{"compound": "MoFe2Al (110) surface", "space_group": "Fm-3m", "system": "4.1 Å film", "method": "PBEsol", "remark": "not the ground state", "electron work function [eV]": 4.78}
{"compound": "LaNiCu11", "space_group": "P-1", "system": "neutral Cu vacancy (next to 12 Cu, 1 La and 1 Ni), 26-atom cell", "method": "r2SCAN+rVV10", "average DOS within approximately ±0.4 eV of the Fermi level [states/eV per atom]": 0.369}
{"compound": "AuAg8 (100) surface", "space_group": "I4/mmm", "system": "8.6 Å film", "method": "PBEsol", "electron work function [eV]": 4.27}
{"compound": "Ca8AuBi5", "space_group": "I-4", "system": "neutral C interstitial, 28-atom cell, from the pure elements", "method": "optB86b-vdW", "remark": "doubtful: it includes the strain energy of another functional's geometry", "defect formation enthalpy ΔH_f [eV]": 2.95}